Calculated properties

Q: What does rev-vdW-DF2 give for Lu₂CCl₂ [R-3m]?
A: The me* is 0.45 m_0.

Task: estimate the AM05 result for Ti₇Mo [P4/mmm].
Answer: density of electronic states g(E) within roughly 0.2 eV on either side of the Fermi level 2.018 states/eV per atom